Computed values

With LDA, we obtain for PdPtRu2 (P4/mmm) a formation energy from the elements of 0.17 eV per atom. With GGA-PBEsol, we obtain for Au5Ge (P-1) a mass density of 17.05 g cm⁻³, a mean NN distance of 2.846 angstrom and an average distance d_avg from Ge to the 12 nearest atoms of 2.893 angstrom.